First-principles data

wurtzite aluminum nitride (P6₃mc, no. 186), defect pair of B on the Al site and Sc on the Al site, -1 charge state, S = 1/2, symmetry close to C1; r2SCAN on HSE06 geometries; net unpaired spin on all aluminum atoms combined 0.34 electrons; net unpaired spin on all boron atoms combined 0.03 electrons; net unpaired spin on all nitrogen atoms combined 0.30 electrons; net unpaired spin on all scandium atoms combined 0.33 electrons
α-Al2O3 (R-3c), Cd on Al's site, charge 0, spin 1/2, about C1 symmetry; DD-PBE0 on HSE06 geometries; net unpaired spin on all aluminum atoms combined -0.02 electrons; net unpaired spin on all cadmium atoms combined 0.14 electrons; net unpaired spin on all oxygen atoms combined 0.88 electrons